Calculated properties

Ga6SeS5 (space group Cm), sheet, 1 layer / PBE+D3(BJ) / calculated smallest direct gap 2.433 eV
GaAlPSb (space group P3m1), (11-20) surface, 8.2 Å film / HSE06 hybrid DFT / calculated smallest direct gap 1.933 eV